Pm4Lu2O9 (C2/m)
functional: r²SCAN
mass density: 8.15 g cm⁻³
energy above the convex hull of competing phases: 10 meV per atom

fcc Sr, spin polarisation off
functional: r²SCAN
mass density: 2.56 g cm⁻³
E_coh: 1.79 eV per atom
electronic density of states at the Fermi level N(E_F): 1.539 per eV per atom
experiment: Sr (Fm-3m): cohesive energy 164 kJ/mol, or 1.7 eV per atom (0 K); Sr (α, Fm-3m): density 2.6 g/cm³ (300 K)

FeOF (Ama2)
functional: r²SCAN+U
mass density: 4.54 g cm⁻³
experiment: FeOF (rutile, P42/mnm): density 4.58 g/cm³ (X-ray density, X-ray cell)

Ca2MgSi2O7 (P-1)
functional: r²SCAN
mass density: 3.18 g cm⁻³
energy above the convex hull of competing phases: 60 meV per atom
E_coh: 6.11 eV per atom
experiment: Ca2MgSi2O7 (melilite, P-421m): density 2.9375 g/cm³ (298 K, X-ray density)

triclinic CsPbBiF6 (P-1)
functional: r²SCAN
mass density: 6.37 g cm⁻³
energy above the convex hull of competing phases: 34 meV per atom
E_coh: 3.89 eV per atom

tetragonal AgRhF6 (P42/mcm)
functional: r²SCAN+rVV10
mass density: 5.22 g cm⁻³
E_coh: 3.35 eV per atom
electronic density of states at the Fermi level N(E_F): 0.442 per eV per atom

monoclinic EuPO3F (P21/m)
functional: r²SCAN+rVV10
mass density: 5.40 g cm⁻³
energy above the convex hull of competing phases: 124 meV per atom
E_coh: 5.62 eV per atom

tetragonal TbCuAs2 (P4/nmm)
functional: r²SCAN
mass density: 8.26 g cm⁻³
energy above the convex hull of competing phases: -37 meV per atom
electronic density of states at the Fermi level N(E_F): 0.19 per eV per atom

orthorhombic K2V(CN2)2N (Cmm2)
functional: r²SCAN
mass density: 2.16 g cm⁻³
energy above the convex hull of competing phases: 175 meV per atom
E_coh: 4.95 eV per atom

CrGeO4 (I41/a)
functional: r²SCAN+U
mass density: 5.56 g cm⁻³

trigonal LiMnVF6 (P312)
functional: GGA-PBE
mass density: 3.62 g cm⁻³
energy above the convex hull of competing phases: 32 meV per atom
E_coh: 4.67 eV per atom
experiment: LiMnVF6 (trigonal, LiMnGaF6 type, P321): density 3.705 g/cm³ (X-ray density)

NiFeO(AsO4) (P4122)
functional: r²SCAN+U
mass density: 4.73 g cm⁻³

orthorhombic Cs2NiO3 (Cmc21)
functional: r²SCAN+rVV10
mass density: 4.70 g cm⁻³
E_coh: 3.72 eV per atom

Be2AlF7 (I4/mmm)
functional: r²SCAN
mass density: 1.90 g cm⁻³
energy above the convex hull of competing phases: 115 meV per atom
E_coh: 5.27 eV per atom

calcite-type InBO3
functional: r²SCAN
mass density: 5.49 g cm⁻³
energy above the convex hull of competing phases: -90 meV per atom
E_coh: 5.71 eV per atom

monoclinic MnBeSi (P21/m)
functional: r²SCAN
mass density: 4.77 g cm⁻³
energy above the convex hull of competing phases: 231 meV per atom
E_coh: 3.94 eV per atom
electronic density of states at the Fermi level N(E_F): 0.38 per eV per atom

rhombohedral PbSn(BO3)2 (R-3c)
functional: r²SCAN
mass density: 6.07 g cm⁻³
energy above the convex hull of competing phases: 0 meV per atom
E_coh: 5.70 eV per atom

Ca3SiI2 (P-3m1)
functional: r²SCAN+rVV10
mass density: 3.28 g cm⁻³
energy above the convex hull of competing phases: 204 meV per atom
E_coh: 3.41 eV per atom
electronic density of states at the Fermi level N(E_F): 0.71 per eV per atom

CsNa2Pb2Cl7 (I4/mmm)
functional: GGA-PBEsol
mass density: 3.84 g cm⁻³

cubic ZrPt2Zn (Fm-3m)
functional: GGA-PBE
mass density: 13.42 g cm⁻³
E_coh: 5.43 eV per atom
electronic density of states at the Fermi level N(E_F): 0.51 per eV per atom

Li2Mg2Hf4Os3 (I4/mmm), no spin
functional: r²SCAN
mass density: 10.62 g cm⁻³
E_coh: 5.49 eV per atom
electronic density of states at the Fermi level N(E_F): 0.46 per eV per atom

Mg6Bi2PN (Fm-3m)
functional: r²SCAN+rVV10
mass density: 5.11 g cm⁻³
energy above the convex hull of competing phases: 26 meV per atom
E_coh: 3.02 eV per atom

SrAlSbTe4 (Pmma)
functional: r²SCAN
mass density: 4.87 g cm⁻³
energy above the convex hull of competing phases: 131 meV per atom
E_coh: 3.14 eV per atom
electronic density of states at the Fermi level N(E_F): 0.18 per eV per atom

hexagonal SrFeAlO4 (P63)
functional: r²SCAN+U
mass density: 3.77 g cm⁻³
energy above the convex hull of competing phases: 102 meV per atom